Simulation summary

HSEsol predicts that monoclinic Ag3P11 (space group Cm, monoclinic) (external pressure of 1.5 GPa) has a theoretical band gap E_g of 1.41 eV.
r2SCAN meta-GGA predicts that hexagonal NiIr2Mo3 (space group P-6m2, hexagonal) has a volumetric mass density of 14.17 g/cc, a mean nearest-neighbour (NN) spacing of 2.680 angstrom, a unit-cell parameter a of 2.746 angstrom, a length of lattice vector c of 13.12 angstrom and a ⟨d_NN⟩ (Ir site, 12-fold coordination) of 2.744 angstrom.
r2SCAN meta-GGA predicts that Ba2In2O5 (space group Ima2) (+1% uniaxial strain along [010]) has a conduction-band effective mass of 0.27 mₑ.
BEEF-vdW gives Mo3Pt5 (space group Cmmm) a volume per atom of 15.7 A^3/atom.